DFT results

| formula | space group | system | functional | remark | result |
|---|---|---|---|---|---|
| (010) Cu2GeO3 surface | Cc | 10.6 Å thick | GGA-PBEsol | - | calculated smallest direct gap 0.498 eV |
| Pt3GeBi5 | - | (10-10)-oriented slab, slab thickness of about 11 Å, indexed in the ordered cell, Bi atoms nearest the surface replaced with As | GGA-PBEsol | - | vacuum work function 4.74 eV |
| TaWMo2S8 | Pm | neutral Mo-on-S antisite defect (site 5 of 8), 24-atom simulation cell | PBEsol+DMFT | - | largest lasting magnetic moment of any d shell in the paramagnetic regime 0.923 Bohr magnetons; largest unscreened (instantaneous) d-shell local moment 1.868 Bohr magnetons |
| GeSiC | I-4m2 | As atom occupying a Si lattice site, 1 out of 10 | r2SCAN meta-GGA | - | mean density of states in a window of roughly ±0.4 eV centred on EF 0.128 states/eV per atom |
| (11-20) rocksaline MgMoN2 surface | - | 7.2 Å thick | HSE06 hybrid DFT | - | E_vac − E_VBM 3.88 eV |
| (11-20) Hf2CBi surface | P63/mmc | 6.8 Å thick | r2SCAN meta-GGA | - | vacuum work function 3.97 eV |
| Pb2CdSTe2 | P-3m1 | (10-10) surface, 11.3 Å film | r2SCAN+rVV10 | - | calculated smallest direct gap 0.513 eV |
| In2Ga13Al9N15P9 | Cm | pair in the middle configuration | r2SCAN meta-GGA | doubtful: the cells may differ in a second way, such as a distortion that only some of them made, so their differences needn't come from the stated change | E_int of the pair (< 0 for attraction) -1.582 eV |